First-principles data

At the r2SCAN+rVV10 level, CdSe in R3m shows a √⟨u_c²⟩ of Cd at 298 K of 0.152 angstrom, a u$_{rms}$,⊥c(Cd, 298 K) of 0.150 angstrom, a √⟨u_c²⟩ of Se at 298 K of 0.133 angstrom and a u$_{rms}$,⊥c(Se, 298 K) of 0.132 angstrom. At the r2SCAN+rVV10 and r2SCAN level, BiInSe$_{3}$ in R3m shows a strongest IR peak position of 76 cm-1, an absolute infrared intensity of the most intense band of 1035 km/mol, a total infrared intensity of 1786 km/mol and a highest infrared-active longitudinal optical mode frequency of 199 cm-1. At the HSE06 + spin-orbit coupling level, hole carriers in AlPO$_{4}$ (aluminum phosphate) in P2$_{1}$ shows a S (900 K, doping 1e+18 cm⁻³) of 820 uV/K, a S (900 K, doping 1e+19 cm⁻³) of 622 uV/K, a S (900 K, doping 1e+20 cm⁻³) of 424 uV/K and a S (900 K, doping 1e+21 cm⁻³) of 227 uV/K. According to DFT (r2SCAN), Ca2AsPO7 in Cm (remark: signs depend on the cell's orientation) has a nonlinear optical coefficient d$_{11}$ of 1.25 pm/V, a nonlinear optical coefficient d$_{31}$ of 0.30 pm/V, a nonlinear optical coefficient d$_{33}$ of -0.29 pm/V, a nonlinear optical coefficient d$_{12}$ of -0.11 pm/V, a nonlinear optical coefficient d$_{13}$ of -0.03 pm/V and a nonlinear optical coefficient d$_{32}$ of 0.01 pm/V. At the DFT (r2SCAN) level, KH$_{4}$F$_{5}$ in I4$_{1}$/a shows an ion-clamped dielectric constant of 1.67, an ionic permittivity of 2.10, a real part of the refractive index of 1.29, a birefringence of 0.005, an electronic zero-frequency reflectivity R(0) of 0.016 and an electronic dipole polarizability of 5.41 Å³ per formula unit. According to DFT (r2SCAN), LaIr$_{2}$O$_{6}$ in P$\bar{3}$1m has a dω/dP of the highest-frequency phonon of 5.0 cm-1/GPa, a mode gamma of the highest-energy phonon of 1.06, a smallest Gruneisen parameter of phonon modes at 50 cm-1 and above of -0.8 and a bulk modulus (K) of 145 GPa. According to HSE06 + spin-orbit coupling, conduction electrons in scheelite-type thorium germanate has a S (600 K, doping 1e+18 cm⁻³) of -513 uV/K, a S (600 K, doping 1e+19 cm⁻³) of -319 uV/K, a S (600 K, doping 1e+20 cm⁻³) of -159 uV/K and a S (600 K, doping 1e+21 cm⁻³) of -112 uV/K. According to r2SCAN + spin-orbit coupling, hole carriers in K$_{2}$PbCr$_{2}$O$_{8}$ in R$\bar{3}$m (remark: The holes are so heavy that they may hop rather than move in bands, which the calculation assumes) has a maximum PF/τ at 300 K of 17 ×10¹⁰ W/(m K² s), a maximum PF/τ at 600 K of 19 ×10¹⁰ W/(m K² s) and a maximum PF/τ at 900 K of 18 ×10¹⁰ W/(m K² s). At the DFT (r2SCAN) level, Mg$_{2}$InSbN$_{4}$ in Pmn2$_{1}$ (absolute temperature 300 K) shows a median mean free path (MFP) of heat-conducting phonons of 290 nm, a median group velocity of heat-carrying phonons of 3.3 km/s and a median phonon scattering time for heat-carrying modes of 82 ps. According to HSE06 + spin-orbit coupling, conduction electrons in RbCuC$_{2}$ in P4$_{2}$/mmc has a S (300 K, doping 1e+18 cm⁻³) of -394 uV/K, a S (300 K, doping 1e+19 cm⁻³) of -206 uV/K, a S (300 K, doping 1e+20 cm⁻³) of -88 uV/K and a S (300 K, doping 1e+21 cm⁻³) of -45 uV/K. Measurements on SnS2 (P-3m1) find a static permittivity of 17.8 (in the basal plane, infrared reflectivity). At the r2SCAN and r2SCAN+rVV10 level, SnS$_{2}$ (tin disulfide) in R$\bar{3}$m shows a static k value of 13. At the DFT (r2SCAN) level, the Y 3d XPS peak of YAG (YAG) in Ia$\bar{3}$d (reference: yttrium, in space group 194) shows a core-electron binding energy (CEBE) measured from the VB top of 154.82 eV, a BE shift of -0.98 eV, an initial-state core-level shift of -3.56 eV and a final-state contribution to the core-level shift of 2.57 eV. At the r2SCAN+rVV10 and r2SCAN level, SrCaMgAs$_{2}$ in Cmc2$_{1}$ shows a single-crystal elastic constant C11 of 111 GPa, a single-crystal elastic constant C12 of 35.5 GPa, a single-crystal elastic constant C13 of 26.8 GPa, a single-crystal elastic constant C22 of 88.0 GPa, a single-crystal elastic constant C23 of 30.6 GPa and a single-crystal elastic constant C33 of 50.4 GPa. According to r2SCAN+U and HSE06, CaV4O8 in Cm has an ion-clamped dielectric constant of 6.44, an ionic permittivity of 14.8, a real part of the refractive index of 2.54, a birefringence of 0.398, an electronic zero-frequency reflectivity R(0) of 0.189 and an electronic dipole polarizability of 22.4 Å³ per formula unit. At the HSE06 + spin-orbit coupling level, conduction electrons in Al$_{2}$SnO$_{5}$ in Cmcm shows a S (900 K, doping 1e+18 cm⁻³) of -521 uV/K, a S (900 K, doping 1e+19 cm⁻³) of -325 uV/K and a S (900 K, doping 1e+20 cm⁻³) of -146 uV/K. According to DFT (r2SCAN), SrMnAsF in P4/nmm has a Sr RMS displacement per axis at 0 K of 0.042 angstrom, a Mn RMS displacement per axis at 0 K of 0.046 angstrom, an As RMS displacement per axis at 0 K of 0.042 angstrom and a F RMS displacement per axis at 0 K of 0.062 angstrom. According to r2SCAN + spin-orbit coupling, conduction electrons in Sr$_{6}$Cu(CN$_{2}$)$_{2}$N$_{3}$ in P2$_{1}$/c has a S (900 K, doping 1e+18 cm⁻³) of -696 uV/K, a S (900 K, doping 1e+19 cm⁻³) of -498 uV/K, a S (900 K, doping 1e+20 cm⁻³) of -303 uV/K and a S (900 K, doping 1e+21 cm⁻³) of -124 uV/K. At the DFT (r2SCAN) level, pyrochlore samarium zirconate shows a Sm RMS displacement per axis at 0 K of 0.036 angstrom, a Zr RMS displacement per axis at 0 K of 0.033 angstrom and an O RMS displacement per axis at 0 K of 0.057 angstrom. According to DFT (r2SCAN), MgV$_{4}$S$_{8}$ in F$\bar{4}$3m has an average on-site harmonic force constant for magnesium of 136 N/m, an average on-site harmonic force constant for vanadium of 181 N/m and an average on-site harmonic force constant for sulfur of 144 N/m. According to r2SCAN+rVV10, ZrGeTe$_{4}$ in Cmc2$_{1}$ (absolute temperature 600 K) has a phonon thermal conductivity along the a axis of 3.6 W/m·K, a b-direction phonon thermal conductivity k$_{ph}$ of 0.52 W/m·K and a LTC along the c-axis of 1.3 W/m·K. At the r2SCAN and r2SCAN+rVV10 level, Cd$_{2}$P$_{2}$Se$_{6}$ (cadmium phosphorus triselenide) in R$\bar{3}$ shows a static k value of 12. According to DFT (r2SCAN), τ-boride Zr$_{2}$Ni$_{21}$B$_{6}$ has a mean phonon frequency ⟨ω⟩ for Zr atoms of 173 cm-1, a mean phonon frequency ⟨ω⟩ for Ni atoms of 213 cm-1 and a mean phonon frequency ⟨ω⟩ for B atoms of 495 cm-1. At the HSE06 + spin-orbit coupling level, hole carriers in CdSc$_{2}$S$_{4}$ in Fd$\bar{3}$m shows a S (900 K, doping 1e+18 cm⁻³) of 723 uV/K, a S (900 K, doping 1e+19 cm⁻³) of 524 uV/K, a S (900 K, doping 1e+20 cm⁻³) of 329 uV/K and a S (900 K, doping 1e+21 cm⁻³) of 148 uV/K. According to DFT (r2SCAN), NdCrS$_{3}$ in Pnma (absolute temperature 300 K) has a force from third-order IFCs as % of that from second-order IFCs at classical thermal displacements of 15, a four-phonon scattering as a percentage of all scattering of heat-carrying phonons of 5 and a coherence contribution to lattice thermal conductivity in percent of 4.